First-principles data

Na2UI6 (sodium uranium iodide) in R-3, rhombohedral, free-standing 2D crystal, 1L / TASK / net magnetic moment μ: 0.2 μB/atom
Cs2OsCl6 (cesium osmium chloride) in Fm-3m, cubic, (110) surface, thickness t = 10.8 Å / r2SCAN meta-GGA / net magnetic moment μ: 0.2 μB/atom
Na2PdCrF7 (sodium palladium chromium fluoride) in Imma, orthorhombic / DFT (PBEsol) (remark: doubtful: a missing or small moment may come from starting with too little spin, or none) / net magnetic moment μ: 0.1 μB/atom
CsUAuTe3 (cesium uranium gold telluride) in Cmcm, orthorhombic, (110) surface, thickness t = 8.4 Å / DFT (PBEsol) / net magnetic moment μ: 0.3 μB/atom
CsGdTe4 (cesium gadolinium telluride) in P4/nbm, tetragonal / HSE06 hybrid DFT / net magnetic moment μ: 1.2 μB/atom
Cs2NaTiBr6 (cesium sodium titanium bromide), (110) thin film, ~8 Å thick, outermost Br replaced by Cl / DFT (PBEsol) / net magnetic moment μ: 0.1 μB/atom
(11-20)-oriented intermetallic CoAgCu2 surface in R3m, rhombohedral, thickness t = 5.2 Å / HSE06 hybrid DFT / net magnetic moment μ: 0.5 μB/atom
intermetallic MnFe2Co3 in P4/mmm, tetragonal / DFT (PBEsol) / net magnetic moment μ: 2.3 μB/atom
CoNi2Al2, (001) film, about 7 Å thick (on the ordered crystal's own axes), with Cu for the outermost Ni / r2SCAN meta-GGA / net magnetic moment μ: 0.1 μB/atom
NpNi2Ge2 in I4/mmm, (100) surface, 8.0 Å film / rVV10 (remark: not the ground state) / net magnetic moment μ: 0.8 μB/atom
VSn2Se6 in C2/m, sheet, 1 layer / BEEF-vdW / net magnetic moment μ: 0.1 μB/atom
L12 MnPt3 / HSE06 hybrid DFT / net magnetic moment μ: 1.2 μB/atom; vs observed: saturation moment per atom = 1.03 μB (Cu3Au type, 77 K)
FeCoPtNi in R3m, (11-20) surface, 5.2 Å film / DFT (PBEsol) / net magnetic moment μ: 1.4 μB/atom
(010)-oriented double perovskite Sc2MnNiO6 surface, thickness t = 5.3 Å / HISS (remark: not the ground state) / net magnetic moment μ: 0.5 μB/atom
Ba2SnPbOs2O12 in C2 / DFT (PBEsol) / net magnetic moment μ: 0.1 μB/atom
CePdSb in P63/mmc, (11-20) surface, 9.1 Å film / DFT (PBEsol) / net magnetic moment μ: 0.3 μB/atom